| Crystal | Symmetry | Case | Theory | Remark | Work function Φ [eV] |
|---|---|---|---|---|---|
| Zn2HfSc(110) | P4/mmm | film 9.2 angstroms in thickness | DFT (r2SCAN) | - | 3.9 |
| MgZrSb | P4/nmm | (001) surface, 14.7 Å film | hybrid DFT (HSE06) | doubtful | 3.9 |
| SrTiSn3 | P63/mmc | (11-20) surface, 10.4 Å film | vdW-DF-cx | - | 3.9 |
| Y2TeSe | P63/mmc | (11-20) surface, 10.2 Å film | optPBE-vdW | - | 3.2 |
| MgLa3Al2 | P4/mmm | (110) surface, 7.9 Å film | WC | - | 2.7 |
| NiPd2Ge4(11-20) | R-3m | film 9.6 angstroms in thickness | hybrid DFT (HSE06) | - | 4.7 |
| CuNiRu2(110) | P4/mmm | film 9.0 angstroms in thickness | DFT (PBEsol) | - | 4.9 |
| Ni7Ir3(100) | C2/m | film 12.6 angstroms in thickness | hybrid DFT (HSE06) | - | 4.4 |
| Sn2Al2La3(100) | Immm | film 11.0 angstroms in thickness | WC | - | 3.2 |
| CuPt2Mo(110) | P4/mmm | film 7.8 angstroms in thickness | SOGGA | - | 5.0 |
| La2AgCu | Pmc21 | (110) surface, 11.0 Å film | DFT (r2SCAN) | - | 3.7 |
| Fe2YbGe2(100) | I4/mmm | film 7.7 angstroms in thickness | hybrid DFT (HSE06) | doubtful | 3.9 |